Calculated properties

With SevenNet-0 (machine-learned potential), we obtain for lonsdaleite (C) [P63/mmc] (+1.6% biaxial strain in the (0001) plane) a total energy per atom referenced to zero strain of 9.094 meV/atom and a mean in-plane normal stress in the tension-positive convention of 15.54 GPa. With vdW-DF-cx, we obtain for 1T-SnSe2 [P-3m1, no. 164] a G_H of 17.92 GPa, a VRH Young's modulus of 46.17 GPa, a c11 of 99.91 GPa, a c12 of 28.59 GPa, a c13 of 23.74 GPa and a c33 of 31.27 GPa. Calculations on B2NP [P-3m1, no. 164] with rVV10 yield a formation enthalpy of 1.28 eV/atom. Calculations on cubic Ag2O [Pn-3m, no. 224] with revPBE+D3(BJ) yield a lowest optical phonon frequency at Γ (imaginary shown as negative) of 38.68 cm-1.